Crystal	Space group	Theory	E_f [eV/atom]
monoclinic mercury vanadium oxide (HgV₂O₆)	C2/m, monoclinic	r2SCAN+D4	-2.09
hexagonal zirconium gallium nitride (Zr₂GaN)	P6₃/mmc, hexagonal	r²SCAN	-1.27
tetragonal strontium lead telluride (SrPbTe₂)	I4₁/amd, tetragonal	r2SCAN+rVV10	-1.25
hexagonal copper technetium oxide (CuTcO₄)	P6₃mc, hexagonal	r2SCAN+U+rVV10	-1.27